Simulation summary

[r2SCAN0] rutile (titanium dioxide), biaxially strained by -1.2% in the (100) plane: calculated smallest direct gap = 4.448 eV [experimental value: unstrained TiO2 (rutile, P42/mnm): smallest direct gap 3.2 eV]
[GFN1-xTB (tight binding)] 21R-silicon carbide (space group R3m, No. 160), under biaxial strain of +2% in the (0001) plane, other dimensions fixed: electron effective mass = 0.60 m_e [experimental value: unstrained SiC (α, wurtzite, P63mc): electron mass 0.6 m_e]